[RPBE//r2SCAN+rVV10] Mo(110) with a terrace F coverage of 0.9 nm⁻², etch step *MoF2 + *F → MoF3(g) (the Mo is an adatom, and takes F from the terrace), 1.12 nm² slab cell (remark: not checked against measurements; a structure isn't fully relaxed; its electronic state is in doubt): reverse barrier (from the adsorbed products) = 0.04 eV
[ωB97M-V//ωB97X-D3(BJ)] gas-phase dissociation Sn(NHMe)(NEtMe)⁻ → Sn(NEtMe) + NHMe⁻ (remark: not checked against measurements): dissociation energy at 0 K = 2.78 eV
[detailed balance with unit sticking on r2SCAN+rVV10//rev-vdW-DF2] SiI3OCH3 adsorbed on Si-terminated TaSi2(10-12) (remark: the same calculation in rev-vdW-DF2 missed its lab check on binding energies): log10 of the desorption rate constant in s⁻¹ (200 °C) = 11.3, log10 of the desorption rate constant in s⁻¹ (300 °C) = 12.4, log10 of the desorption rate constant in s⁻¹ (400 °C) = 13.2
[CCSD(T)//PBE0-D3(BJ)] gas-phase reaction TiCl3(OEt) → TiCl3(OH) + C2H4 (remark: not checked against measurements): reaction enthalpy at 298 K = 82.7 kJ/mol
[ωB97X-D3(BJ)] gaseous SnF2I, name: difluoroiodotin: harmonic wavenumber (mode 1 of 6 in ascending order) = 94 cm-1, harmonic wavenumber (mode 2 of 6 in ascending order) = 122 cm-1, harmonic wavenumber (mode 3 of 6 in ascending order) = 174 cm-1, harmonic wavenumber (mode 4 of 6 in ascending order) = 219 cm-1, harmonic wavenumber (mode 5 of 6 in ascending order) = 618 cm-1, harmonic wavenumber (mode 6 of 6 in ascending order) = 620 cm-1
[rev-vdW-DF2] SiCl₃N(C(CH₃)(NCH₃))(CH₃) adsorbed on the nickel-terminated (100) surface of δ-phase Ni₂Si (indexed with b < a < c) (remark: a lower, chelated state may have been missed; some starts fell apart, so it may be short-lived): zero-point energy change on adsorption = 0.03 eV, net Bader charge on the adsorbate = 0.01 e, work function change on adsorption (one adsorbate per 1.57 nm²) = -1.01 eV, highest harmonic wavenumber of the adsorbate = 3062 cm-1
[DFT (r2SCAN)] Ru (P6₃/mmc, hexagonal), copper on a ruthenium site at an I1-type (0001) stacking fault (remark: not checked against measurements; the reference site may not be converged): segregation energy (on the site nearest the fault plane, negative if bound) = -0.255 eV
[PBEsol on r2SCAN geometries] orthorhombic Hf₀.₅Zr₀.₅O₂ sandwiched between two TiN(111) electrodes with 5.6 extra O/nm², interstitial H (2.2 Å into the orthorhombic Hf0.5Zr0.5O2 from the electrode's outer plane that the polarization points away from; nearest its centre are H at 0.0 Å, Zr at 1.9 Å and Zr at 2.1 Å) in a stack (remark: atoms' shifts narrowly missed their lab check; one small model of the interface; the oxide has a head-to-head domain wall): initial-state O 1s binding-energy shift caused by the defect (one atom 2.3 Å from the defect's centre) = -0.21 eV, initial-state O 1s binding-energy shift caused by the defect (one atom 2.4 Å from the defect's centre) = -0.03 eV, initial-state O 1s binding-energy shift caused by the defect (one atom 2.6 Å from the defect's centre) = -0.15 eV, initial-state Hf 4f binding-energy shift caused by the defect (one atom 3.3 Å from the defect's centre) = -0.14 eV, initial-state O 1s binding-energy shift caused by the defect (mean over 2 atoms 3.4 Å from the defect's centre) = -0.04 eV, initial-state Zr 3d binding-energy shift caused by the defect (one atom 3.5 Å from the defect's centre, the lower in value of 2 sorts there) = -0.11 eV
[RPBE//rev-vdW-DF2] surface dissociation step SiCl₄* + * → SiCl₃* + Cl* on Co/Si-terminated CoSi(100) (remark: not checked against measurements): reaction energy (each species adsorbed separately) = -0.98 eV
[r2SCAN+rVV10 + harmonic transition-state theory on rescaled r2SCAN geometries and vibrations] Ir (Fm3̄m, cubic), Nᵢ migration (remark: the same calculation in r2SCAN missed its lab check on diffusivities): log10 of the diffusivity in m²/s (100 °C) = -36.7, log10 of the diffusivity in m²/s (400 °C) = -23.1, log10 of the diffusivity in m²/s (800 °C) = -16.8, activation energy of diffusion (Arrhenius slope at 400 °C) = 2.27 eV, log10 of the diffusion prefactor D0 in m²/s (400 °C) = -6.1
[DFT (r2SCAN)] alpha-quartz SiO2 (P3221), interstitial H next to interstitial O, charge 0, C1 symmetry, atom: the defect's H, with 1 O as neighbours: on-site force constant (stiffest axis, with all other atoms held) = 43.7 eV/Å², on-site force constant (middle axis, with all other atoms held) = 3.53 eV/Å², on-site force constant (softest axis, with all other atoms held) = 2.00 eV/Å², harmonic zero-point energy with H less that with D = 90 meV
[harmonic transition-state theory on optB88-vdW//rev-vdW-DF2] the reaction SiBr2I2* → SiBrI2* + Br* on Si-terminated tetragonal MoSi2(112) (remark: the same calculation in rev-vdW-DF2 missed its lab check on barriers; the barrier may be far too high, as the path may not begin at the reactant's lowest pose; the saddle is mainly another motion than the bond's breaking): log10 of the backward rate constant in s⁻¹ (300 °C, per site at unit coverages) = -3.4, log10 of the reaction probability per collision from the gas (300 °C) = -0.1
[DFT (r2SCAN)] ZnO (space group P63mc) doped with 2.6×10²¹ cm⁻³ Sb (6.25% of the Zn sublattice), periodic array of neutral dopants, at the undoped r2SCAN lattice, a competing form, site symmetry 3m (remark: not checked against measurements): energy relative to the preferred form with site symmetry 1 = 0.21 eV, mean nearest-neighbor distance of Sb = 2.162 Å, shortest nearest-neighbor distance of Sb = 2.103 Å, longest nearest-neighbor distance of Sb = 2.337 Å, displacement of Sb from the lattice site = 0.18 Å
[PBEsol (partly with r2SCAN force constants) + T-matrix and Boltzmann transport] zinc-blende AlAs (F-43m), Hf on Al's site, charge +1, no free-carrier scattering, 1e20 defects/cm³ (remark: the same calculation in r2SCAN missed its lab check on dopants that give free carriers; the defect's scattering is probably a little low): lattice thermal conductivity at 200 K = 30.2 W/(m K), lattice thermal conductivity at 400 K = 18.5 W/(m K), lattice thermal conductivity at 600 K = 13.4 W/(m K)
[harmonic transition-state theory on r2SCAN+rVV10//rev-vdW-DF2] fragmentation of adsorbed Co(CO)(NO) into Co(NO) and CO adspecies on Si-terminated CoSi₂(111) (remark: the same calculation in rev-vdW-DF2 missed its lab check on barriers; no saddle, as the path falls straight to the products): log10 of the forward rate constant in s⁻¹ (200 °C) = 6.1, log10 of the forward rate constant in s⁻¹ (300 °C) = 7.5, log10 of the forward rate constant in s⁻¹ (400 °C) = 8.5, log10 of the backward rate constant in s⁻¹ (300 °C, per site at unit coverages) = -0.2
[r2SCAN with HSE06 band edges] rutile GeO2 (P42/mnm), interstitial Si, with the pure elements as reservoirs (remark: a lower state may be missing; an unsure finite-size correction; not checked against measurements): formation energy with Fermi level in mid gap = -1.17 eV, most stable charge with Fermi level in mid gap = 4 e
[r2SCAN+rVV10//rev-vdW-DF2] CHNH_ads → HCN_ads + H_ads on silicon-terminated TiSi₂(111) with the C54 structure (remark: the same calculation in rev-vdW-DF2 missed its lab check): activation barrier from the adsorbed reactant = 1.29 eV
[DFT (r2SCAN)] rhombohedral LaAlO3 (R-3c), vacancy of Al next to a vacancy of O, charge -1 (remark: such values missed their lab check, which had only other elements): initial-state La 3d binding-energy shift from the perfect crystal (one atom 2.8 Å from the defect's centre, the lower in value of 2 sorts there) = -0.19 eV, initial-state La 3d binding-energy shift from the perfect crystal (one atom 2.8 Å from the defect's centre, the higher in value of 2 sorts there) = -0.06 eV, initial-state La 3d binding-energy shift from the perfect crystal (one atom 2.9 Å from the defect's centre, the lower in value of 2 sorts there) = -0.33 eV, initial-state La 3d binding-energy shift from the perfect crystal (one atom 2.9 Å from the defect's centre, the higher in value of 2 sorts there) = -0.23 eV, initial-state Al 2p binding-energy shift from the perfect crystal (one atom 3.0 Å from the defect's centre) = 0.15 eV, initial-state La 3d binding-energy shift from the perfect crystal (mean over 2 atoms 3.7 Å from the defect's centre) = -0.10 eV
[DFT (r2SCAN)] O-deficient orthorhombic Pca2_1 ZrO₂ with uncompensated vacancies on 1.56% of the O sites, σ = 0, Zr₃₂O₆₃ simulation cell, monodomain, direction 1 = longest axis, direction 3 = +P defined from the fluorite structure (remark: not checked against measurements): piezoelectric constant d33 = -2.7 pm/V, piezoelectric constant d31 = -3.2 pm/V, piezoelectric constant d32 = -2.9 pm/V, piezoelectric constant d15 = -3.3 pm/V, piezoelectric constant d24 = 8.5 pm/V, piezoelectric constant d33,f of a clamped film (along c) = -4.55 pm/V
[RPBE//r2SCAN+rVV10] Si(100)-(2×1), with one H on each dimer atom, after replacing 5.1 H per nm² by Cl, removal of one surface atom as SiCl4(g), 1.18 nm² cell (remark: not checked against measurements; an upper bound): removal energy (at the easiest site found, with any ligands taken from the surface) = 4.50 eV
[optB88-vdW//rev-vdW-DF2] CH3CH2C adsorbed on Si-terminated ZrSi2(021) (axes c < a < b) (remark: the same calculation in rev-vdW-DF2 missed its lab check): formation energy (against CH4(g) and H2(g)) = 1.95 eV
[ωB97M-V//ωB97X-D3(BJ)] the gas-phase dissociative electron attachment e⁻ + YOF → YO + F⁻ (remark: not checked against measurements): thermochemical threshold energy at 0 K = 2.66 eV
[LDA on r2SCAN+rVV10 geometries] free-standing (100) slab of polar orthorhombic (Pca21) HfO₂ with 6 cation layers, top and bottom surfaces each with 1 adsorbed NH₃ per 25 Å² cell, polar direction c (remark: not checked against measurements; sensitive to the arrangement of H): magnitude of the difference between its faces' vacuum levels = 1.15 eV
[transition-state theory on r2SCAN+rVV10] amorphous phase of CaMgSi₂O₆, reaction Ca-O + H2O → Ca-OH + H-O of one molecule with one Ca-O bond, at one 2.24 Å bond picked for a low transition state, with the attacked Ca bonded to 5 O, and the leaving O to 1 Si, 1 Mg and 1 Ca at angles of 99° and 107° to the bond (remark: not checked against measurements; a learned potential made the glass; other bonds change too; the search is unsure in glasses with a metal; the attacked bond doesn't fully break; no tunnelling or back reaction): log10 of the rate constant in s⁻¹ (once the molecule is beside the bond, 400 °C) = 11.4, log10 of the rate per bond in s⁻¹ (in equilibrium with the gas at 1 bar, 400 °C) = 8.7, log10 of the rate constant in s⁻¹ (once the molecule is beside the bond, 900 °C) = 12.1, log10 of the rate per bond in s⁻¹ (in equilibrium with the gas at 1 bar, 900 °C) = 7.0